Calculated properties

At the harmonic transition-state theory on r2SCAN+rVV10//rev-vdW-DF2 level, the reaction Ru(PhEt)(chd)* → Ru(PhEt)* + chd* on Ru(0001) precovered with 5.0 H per nm² (1.59 nm² cell, PhEt: ethylbenzene, chd: 1,3-cyclohexadiene) (remark: the same calculation in rev-vdW-DF2 missed its lab check on clean surfaces' barriers; the search may have missed a lower arrangement of the layer; no saddle, and the path may rise further; may be too fast, as any rise to the separated fragments isn't counted) shows a log10 k_f(200 °C) in s⁻¹ of -19.8, a log10 k_f(300 °C) in s⁻¹ of -14.2, a log10 k_f(400 °C) in s⁻¹ of -10.2 and a log10(reaction probability per collision from the gas) at 300 °C, site blocking by the layer ignored of -11.9.
According to HSE06 on r2SCAN geometries, an In atom (bonded to 6 O; to 5 O without the defect; 3.24 Å from the defect) at interstitial H (charge -1; as H on metal; nearest metals Ga at 1.7 Å, Zn at 1.8 Å, Ga at 2.5 Å, In at 2.9 Å and In at 3.2 Å) in amorphous InGaZnO4 (cooled at 3 K/ps) (remark: such values missed their lab check, which had only other elements; a learned potential made the glass; usually not the lowest form at this charge) has a ¹¹⁵In NQCC (C_Q) of 260 MHz.
At the HSE06 ΔSCF on r2SCAN+rVV10 geometries level, a Cl atom (in Cl3Zr; bonded to Zr; accepting an H bond from O; one of 3 alike) of the adsorbed product of the step O-SiMe3* + ZrCl4 → O-ZrCl3* + SiMe3Cl (earlier: SiMe3(NMe2) binds at O-H and loses NMe2 as HNMe2) on α-cristobalite SiO2 (101) with silanol number α_OH = 4.9 nm⁻² (single silanols) (adsorbate coverage of 0.61 per nm²) (remark: its lab check passed, but had no case like this; the product may have lower forms) shows a Cl 2p3/2 BE (vs. E_vac of the adsorbate-free surface, one-point calibration to experiment) of 204.78 eV.
According to PBEsol ΔSCF on r2SCAN+rVV10 geometries, a Hf atom (bonded to 4 Br, and to 2 O of the surface) of intact adsorbed HfBr4 on hydroxylated monoclinic HfO2(-111) surface (2.3 terminal OH/nm², 2.3 bridging OH/nm²) (adsorbate coverage of 0.76 per nm²) (remark: not checked against measurements; at best metastable, as a reacted form is lower; a bond of the surface opens; less sure for a transition metal in a compound) has a Hf 4f7/2 binding energy shift relative to Hf bonded to 4 Br in gas-phase HfBr4 of -1.80 eV.
According to scalar-relativistic r2SCAN, the isolated neutral Cu–Kr diatomic system (lowest electronic state found, interaction energy divided by the bare nuclear Coulomb repulsion) (remark: not checked against measurements) has a screening function χ at an internuclear separation of 1.2 Å of 0.00351, a screening function χ at an internuclear separation of 1.3 Å of 0.00244, a screening function χ at an internuclear separation of 1.4 Å of 0.00168, a screening function χ at an internuclear separation of 1.5 Å of 0.00114, a screening function χ at an internuclear separation of 1.6 Å of 0.000764 and a screening function χ at an internuclear separation of 1.8 Å of 0.000329.
At the r2SCAN on PBEsol geometries level, phosphorus atoms randomly occupying molybdenum lattice sites in Mo (space group Im-3m, No. 229) (12.0 defects per 100 lattice sites) shows an electronic density of states at the Fermi energy, N(E_F) of 0.57 states/(eV atom).
At the HSE06-D3(BJ)//r2SCAN+rVV10 level, the reaction GaCH3(g) → GaCH3* (adsorption of a growth species) on clean GaN(000-1)-2×2 with Ga adatoms (1.05 nm² cell) (remark: not checked against measurements; a bond of the slab itself opens; includes a rearrangement of the surface) shows a reaction energy for adsorption (negative if exothermic) of -3.64 eV.
According to DFT-LDA, yttrium-doped HfO2 in the polar Pca2_1 phase, Y on 6.25% of cation sites with compensating V_O on 1.56% of O sites (one Hf30Y2O63 quasi-random supercell as a single-domain (111) film, equibiaxial strain of +1%, Voigt axes set with 1 on the long axis and 3 on the polarization vector counted from the fluorite structure) (remark: not checked against measurements) has an elastic stiffness coefficient c44 (Voigt notation) of 87 GPa, an elastic stiffness coefficient c55 (Voigt notation) of 81 GPa and an elastic stiffness coefficient c66 (Voigt notation) of 120 GPa.